First-principles data

CoTi4Te8 (C2/m) was studied in r2SCAN+rVV10, where its mean Bader basin volume V_Bader of Co equals 12.9 Å^3, its mean Bader basin volume V_Bader of Ti equals 11.0 Å^3 and its mean Bader basin volume V_Bader of Te equals 33.1 Å^3.
SmNi2Ge2 (I4/mmm) was studied in DFT (r2SCAN), where its mean Bader basin volume V_Bader of Sm equals 17.9 Å^3, its mean Bader basin volume V_Bader of Ni equals 13.8 Å^3 and its mean Bader basin volume V_Bader of Ge equals 18.0 Å^3.
orthorhombic La4CuGe3 (Pmm2) was studied in DFT (r2SCAN), where its mean Bader basin volume V_Bader of La equals 26.3 Å^3, its mean Bader basin volume V_Bader of Cu equals 24.0 Å^3 and its mean Bader basin volume V_Bader of Ge equals 28.6 Å^3.
triclinic La2SiC (P1) was studied in DFT (r2SCAN), where its mean Bader basin volume V_Bader of La equals 23.7 Å^3, its mean Bader basin volume V_Bader of Si equals 33.7 Å^3 and its mean Bader basin volume V_Bader of C equals 15.1 Å^3.
Within r2SCAN+U, BaCu(SO4)2 (P-1) is found to have a mean Bader basin volume V_Bader of Ba of 23.6 Å^3, a mean Bader basin volume V_Bader of Cu of 9.2 Å^3, a mean Bader basin volume V_Bader of S of 3.5 Å^3 and a mean Bader basin volume V_Bader of O of 14.1 Å^3.
Within DFT (r2SCAN), monoclinic NiPd6Sb (C2/m) is found to have a mean Bader basin volume V_Bader of Ni of 11.5 Å^3, a mean Bader basin volume V_Bader of Pd of 15.5 Å^3 and a mean Bader basin volume V_Bader of Sb of 16.7 Å^3.
tetragonal K2CaThF8 (I-4m2) was studied in DFT (r2SCAN), where its mean Bader basin volume V_Bader of K equals 17.6 Å^3, its mean Bader basin volume V_Bader of Ca equals 12.2 Å^3, its mean Bader basin volume V_Bader of Th equals 17.4 Å^3 and its mean Bader basin volume V_Bader of F equals 15.4 Å^3.
Ta3Ge2 (P4/mbm) was studied in DFT (r2SCAN), where its mean Bader basin volume V_Bader of Ta equals 15.9 Å^3 and its mean Bader basin volume V_Bader of Ge equals 17.3 Å^3.